With SCAN, we obtain for NiPdIn2 in P4/mmm (remark: doubtful: it includes the strain energy of another functional's geometry) an enthalpy of mixing ΔH_mix from the Pm-3m end members PdIn and NiIn of 32.51 meV per atom.